DFT results

| Formula | System | Functional | Remark | Nuclear quadrupole coupling constant C_Q of ⁶⁷Zn [MHz] | Asymmetry η_Q of the quadrupole coupling tensor |
|---|---|---|---|---|---|
| amorphous Ga-Zn oxide (Ga:Zn = 1:1) | Zn atom (neighbours O at 1.89, 1.94, 1.97 and 2.09 Å; nearest metal Zn at 2.90 Å; 3.49 Å from the defect) at an O vacancy (charge +2; the missing O was bonded to 1 Ga and 3 Zn; nearest metals Ga at 2.1 Å, Zn at 2.7 Å, Zn at 2.8 Å, Zn at 2.9 Å and Ga at 3.2 Å) | HSE06 on r2SCAN geometries | such values missed their lab check; a learned potential made the glass; includes a lasting rearrangement of the glass | 16.9 | 0.15 |